Within a collision-limit estimate on r2SCAN-D4//PBE0-D3(BJ) with Lindemann falloff, the gas-phase reaction Rh2Cl2(CO)4 → Rh2Cl2(CO)3 + CO (remark: not checked against measurements) is found to have an upper-limit log10 k (k in s⁻¹) at 300 °C with 100 Pa of N<sub>2</sub> as bath gas of -3.8. Within a collision-limit estimate on ωB97M(2)//PBE0-D3(BJ) with Lindemann falloff, the gas-phase reaction cyclo[CH2CH2CHCHCHCHCHCH] → cyclo[CH2CHCHCHCHCHCHCH] + H (remark: not checked against measurements) is found to have an upper-limit log10 k (k in s⁻¹) at 300 °C with 100 Pa of N<sub>2</sub> as bath gas of -5.7. the gas-phase reaction cyclo[C(CO)CHCHCHCH] → cyclo[CCHCHCHCH] + CO was studied in a collision-limit estimate on CCSD(T)//PBE0-D3(BJ) with Lindemann falloff (remark: not checked against measurements; the products need a change of spin), where its upper-limit log10 k (k in s⁻¹) at 300 °C with 100 Pa of N<sub>2</sub> as bath gas equals -7.9. Within a collision-limit estimate on ωB97M(2)//PBE0-D3(BJ) with Lindemann falloff, the gas-phase reaction CH2CCHNH2 → CH2CCH + NH2 (remark: not checked against measurements) is found to have an upper-limit log10 k (k in s⁻¹) at 300 °C with 100 Pa of N<sub>2</sub> as bath gas of -11.7.